{"formula": "Cl₂NiO₂Sn", "case": "two-dimensional structure, uniaxial ε = -0.75% along the shortest lattice translation", "xc": "HSEsol", "highest spin moment of any atom [Bohr magnetons]": 1.658}